HSE06 hybrid DFT predicts that Cs₂SnBrCl₃I₂ in Aem2, No. 39 has an energy of formation of -1.40 eV per atom.